Formula, Space group, Case, Theory, Remark, Result
Ca2SrMgSi2, Pmc21, 1 + 1 superlattice, optB88-vdW, doubtful: the gap is so narrow that the bands may be inverted, reciprocal of the direction-averaged inverse hole effective mass 0.308 m₀
BiSbTe3, -, "two-dimensional (2D) nanosheet, 2L, θ = 180°, Te aligned over a deeper Te atom", HSEsol, doubtful, conduction band minimum below the vacuum level 4.41 eV